Calculations on CHCHCH(O)CHCCC adsorbed on Ru(10-11) with rev-vdW-DF2 yield a q_Bader(ads) of -1.92 e, an adsorption-induced work function change at a coverage of one adsorbate per 0.93 nm² of -0.65 eV and a wavenumber of the stiffest harmonic adsorbate mode of 3007 cm⁻¹.
With r²SCAN+rVV10, we obtain for SiH₃(NiPr₂) on the 0.5 ML threefold-O (2×1) precovered Mo(110) surface (molecular adsorption, coverage 0.89 nm⁻²) (remark: at best metastable, as a reacted form is lower in r2SCAN+rVV10) a total Bader charge summed over the adsorbate atoms, net of nuclear charge of 0.14 e and a Δφ upon adsorption of -1.01 eV.